Calculated properties

compound, symmetry, system, theory, average distance between Ru and its 6 nearest neighbours [angstrom], average distance between Ir and its 6 nearest neighbours [angstrom]
RuIrO₄, P2₁, "SL with (m, n) = (2, 2)", r2SCAN meta-GGA, 1.987, 2.002